Calculated properties

Hg2Mg3S4Se (I-4m2) by r2SCAN meta-GGA -> lowest optical phonon at the zone centre (negative if imaginary) 25.09 cm⁻¹
tetragonal Li2AlH5 (P4/mmm, tetragonal) by DFT (PBEsol) -> lowest optical phonon at the zone centre (negative if imaginary) -651.6 cm⁻¹
Fe2PtAgNi4 (P4/mmm) by EAM (force field) -> lowest optical phonon at the zone centre (negative if imaginary) 93.48 cm⁻¹
rhombohedral HgZnSSe (R3m, rhombohedral), (0001) in-plane biaxial strain of +1.5% by Stillinger-Weber (force field) -> lowest optical phonon at the zone centre (negative if imaginary) 74.86 cm⁻¹
orthorhombic TaW2Ga (Ama2, orthorhombic) by SevenNet-0 (machine-learned potential) -> lowest optical phonon at the zone centre (negative if imaginary) 54.56 cm⁻¹
tetragonal YBiTe (P4/nmm, tetragonal) by PET-OMat-S (machine-learned potential) -> lowest optical phonon at the zone centre (negative if imaginary) 42.61 cm⁻¹
monoclinic Ti4Si2SnPb (P2/m, monoclinic) by DFT (PBEsol) -> lowest optical phonon at the zone centre (negative if imaginary) 54.04 cm⁻¹
tetragonal VTaGe (I4/mmm, tetragonal) by HSE06 hybrid DFT -> lowest optical phonon at the zone centre (negative if imaginary) 94.37 cm⁻¹
ScAuV2O7 (C2) by PET-OMat-S+D3(BJ) (machine-learned potential) -> lowest optical phonon at the zone centre (negative if imaginary) 80.24 cm⁻¹
C50H48N6S2 (P-1) by rVV10 -> lowest optical phonon at the zone centre (negative if imaginary) 35.70 cm⁻¹
PtAgCu2Al6 (P3m1) by DFT (PBEsol) -> lowest optical phonon at the zone centre (negative if imaginary) 67.69 cm⁻¹
monoclinic C8H6N2S6 (P2_1/c, monoclinic), at 0.5 GPa by rVV10 -> lowest optical phonon at the zone centre (negative if imaginary) 27.84 cm⁻¹
orthorhombic TiTaPt2AlCu3 (Pmm2, orthorhombic) by MACE-MPA-0 (machine-learned potential) -> lowest optical phonon at the zone centre (negative if imaginary) 77.95 cm⁻¹
PuRu (Pm-3m), +2.4% uniaxial strain along [110] by AM05 (remark: doubtful) -> lowest optical phonon at the zone centre (negative if imaginary) 120.3 cm⁻¹
TiTe2, sheet by DFT-LDA -> lowest optical phonon at the zone centre (negative if imaginary) 97.13 cm⁻¹
orthorhombic Ga5NP4 (Imm2, orthorhombic) by GFN1-xTB (tight binding) -> lowest optical phonon at the zone centre (negative if imaginary) 72.74 cm⁻¹
monoclinic In3GaAs2Sb2 (Pm, monoclinic) by MACE-MPA-0 (machine-learned potential) -> lowest optical phonon at the zone centre (negative if imaginary) 35.16 cm⁻¹
rorisite (CaFCl) (P4/nmm, tetragonal), (001) in-plane biaxial strain of +2.4% by DFT (PBEsol) -> lowest optical phonon at the zone centre (negative if imaginary) 121.4 cm⁻¹
monoclinic tetrabromomethane (C2/c, monoclinic) by PET-OMAD-S+D3(BJ) (machine-learned potential) -> lowest optical phonon at the zone centre (negative if imaginary) 11.52 cm⁻¹
tetragonal CoNi3 (I4/mmm, tetragonal) by SevenNet-l3i5 (machine-learned potential) -> lowest optical phonon at the zone centre (negative if imaginary) 158.3 cm⁻¹
orthorhombic Sc2HfNiCu2Al3 (Amm2, orthorhombic) by PET-OMat-S (machine-learned potential) -> lowest optical phonon at the zone centre (negative if imaginary) 109.1 cm⁻¹
B2 RuGa, +1.5% equibiaxial strain in (001), other strain components zero by PET-OMAD-S (machine-learned potential) -> lowest optical phonon at the zone centre (negative if imaginary) 203.7 cm⁻¹
orthorhombic indium monobromide (Cmcm, orthorhombic), (010) in-plane biaxial strain of -3% by DFT-LDA -> lowest optical phonon at the zone centre (negative if imaginary) 27.67 cm⁻¹
trigonal lanthanum lutetium oxide (P3m1, trigonal), uniaxial strain ε = +0.75% along [11-20] by DFT (PBEsol) -> lowest optical phonon at the zone centre (negative if imaginary) 98.91 cm⁻¹, mean electronic relative permittivity 4.778, long-wavelength refractive index (mean over directions) 2.186
tetragonal CoPt3 (I4/mmm, tetragonal) by DFT-LDA -> lowest optical phonon at the zone centre (negative if imaginary) 110.3 cm⁻¹
orthorhombic Pb2SnSeTe2 (Immm, orthorhombic) by DFT (PBEsol) -> lowest optical phonon at the zone centre (negative if imaginary) -70.19 cm⁻¹
cubic LiYRhSb (F-43m, cubic) by SevenNet-0 (machine-learned potential) -> lowest optical phonon at the zone centre (negative if imaginary) 98.19 cm⁻¹
trigonal Ag3In2 (P-3m1, trigonal) by PET-OMat-S (machine-learned potential) -> lowest optical phonon at the zone centre (negative if imaginary) 48.74 cm⁻¹
cubic AgBaCoH6 (F-43m, cubic) by DFT (PBEsol) -> lowest optical phonon at the zone centre (negative if imaginary) -295.4 cm⁻¹, mean electronic relative permittivity 5.858, long-wavelength refractive index (mean over directions) 2.420, birefringence (extraordinary less ordinary index) 0.000
Na2TlBr3 (Immm) by PET-OMat-S (machine-learned potential) -> lowest optical phonon at the zone centre (negative if imaginary) 23.27 cm⁻¹
trigonal Co3AgCu4In4 (P3m1, trigonal) by PET-OMat-S (machine-learned potential) -> lowest optical phonon at the zone centre (negative if imaginary) 30.54 cm⁻¹
orthorhombic Ba3Ga2Ge2 (Immm, orthorhombic) by r2SCAN meta-GGA -> lowest optical phonon at the zone centre (negative if imaginary) 51.70 cm⁻¹